Simulation summary

[PBEsol on HSE06 geometries] low quartz (SiO2), complex of a substitutional Zr impurity at the Si site and a substitutional Sn impurity at the Si site (ZrSi–SnSi), charge +1, spin 1/2, about C1 symmetry, nucleus: Si with 4 O at 1.59 to 1.63 Å, 3.71 Å from the atom with the most spin: Voronoi spin population of the atom = 0.000 electrons
[harmonic transition-state theory on RPBE//rev-vdW-DF2] Si2H6* dissociation to SiH3SiH2* + H* on I/Mo(321) with 6.3 I atoms/nm², supercell area of 1.11 nm² (remark: the layer rearranges into a higher form than its reference, and a lower one may exist; an adsorbate has partly split; the saddle is mainly another motion than the bond's breaking): log10(k_rev/s⁻¹) at 300 °C, per site at unit coverages = 4.6
[PW6B95-D3(BJ)//ωB97X-D3(BJ)] vapor-phase protonolysis of Al(CH3CH(CH3)O)(CH3)(NH2) with NH3, yielding Al(CH3CH(CH3)O)(NH2)2 + CH4: heat of reaction ΔH at 298 K = -83.7 kJ mol⁻¹
[PBEsol] a-InGaZnO4 (6.9 OH/nm²), band of the skeletal bend at Ga bonded to five O (mixed with the bend of OH bonded to Ga and In; Ga-O stretch of O bonded to two Ga and Zn; one mode per cell) at the reacting site after the step O-GaMe2* + H2O → O-GaMe(OH)* + CH4 (earlier: GaMe3 binds at O-H and loses Me as CH4), 1.2 nm² surface cell (remark: such values missed their lab check in r2SCAN+rVV10; one small patch, and a learned potential made the glass; the product may have lower forms): harmonic frequency = 751 cm^-1
[ωB97X-D3(BJ)] transition state of the gas-phase reaction Hf(CH3O)(MeCp)2(CH3) + SiH(NH2)3 → HfH(MeCp)2(CH3) + Si(NH2)3(OCH3), singlet path; second reactant: a molecular model of a hydride on nitride; surface modeled: silicon nitride: imaginary-mode wavenumber (magnitude) = 88 cm^-1, Hirshfeld charge of the first reactant fragment = 0.06 e
[r2SCAN] amorphous In-Ga-Zn-O (In:Ga:Zn = 5:1:6), O atom (bonded to 2 In and 2 Zn; 2.91 Å from the defect) at an O vacancy holding one H (charge -1; as H on metal; the missing O was bonded to 4 In; nearest metals In at 1.5 Å, In at 2.1 Å, In at 2.2 Å, In at 2.5 Å and Zn at 3.7 Å) (remark: such values missed their lab check; a learned potential made the glass; it may ionize in a larger cell; metals trap two of the electrons, and in HSE06 such forms are almost never as stable as charge +1): NQCC C_Q for ¹⁷O = -2.88 MHz, asymmetry parameter η of the electric field gradient tensor = 0.56
[RPBE on r2SCAN geometries] cubic HfN (No. 225), vacancy-mediated migration of Sb, Hf-site substitutional–vacancy pair, vacancy also on the Hf site (remark: not checked against measurements; activation energies built on it missed their lab check): Em (3D) = 4.10 eV, maximum saddle-point energy of the dopant-moving jumps, with the lowest dopant–vacancy pair as zero = 4.16 eV
[ωB97M-V//r2SCAN+rVV10] Ru(EtCp)2 adsorbed on bare In0.5Ga0.5As(110), coverage 0.51 × 10¹⁴ cm⁻², molecular state (remark: the same calculation in r2SCAN+rVV10 missed its lab check; the alloy is an ordered stand-in): adsorbate binding energy Eb (more negative = stronger binding) = -1.12 eV